| formula | space group | theory | remark | highest zone-center phonon frequency [cm-1] |
|---|---|---|---|---|
| Sr2CrWO6 | I4/mmm | r²SCAN+U | has imaginary modes; without LO-TO splitting | 871 |
| BiMnS2Br | C2/m, No. 12 | DFT (r2SCAN) | without LO-TO splitting | 304 |
| calcite-type iron borate | - | r²SCAN+U | without LO-TO splitting | 1227 |
| CaSc2MoO6 | P1, No. 1 | r²SCAN+U | without LO-TO splitting | 654 |